| Compound | Symmetry | System | Method | Remark | Distance from the Ti atom to its nearest neighbour, B (charge +1) [Å] |
|---|---|---|---|---|---|
| BN | F-43m | interstitial Ti | r2SCAN meta-GGA | this charge state isn't settled | 1.87 |